First-principles data

α-cristobalite SiO2(101) with 4.9 single silanols per nm², etch step (*NH)SiF(CH3)2 + HF(g) + H2O(g) → *NH2 + H2O(g) + SiF2(CH3)2(g) (HF breaking the last Si-N back bond, with H2O as the proton's relay), 1.63 nm² cell / HSE06-D3(BJ)//r2SCAN+rVV10 (remark: r2SCAN+rVV10 missed its lab check on barriers; a higher saddle may lie on the way) / E_act (adsorbed reactants → TS) 0.84 eV / transition-state energy relative to the separated reactants -0.49 eV / backward activation energy Ea,b (adsorbed products as reference) 0.90 eV / overall barrier height (greatest energy of any state above any preceding one, desorption steps included) 0.95 eV
Si(111) terminated with one H per outermost Si atom, etch step (*Si)2SiF2 + HF(g) + NH3(g) → (*Si)SiF3 + *SiH + NH3(g) (HF breaking the Si-Si back bond, with NH3 as the proton's relay; once the site has reacted with 1 HF), cell area 1.15 nm² / HSE06-D3(BJ)//r2SCAN+rVV10 (remark: r2SCAN+rVV10 missed its lab check on barriers) / E(TS) − E(adsorbed state) 0.83 eV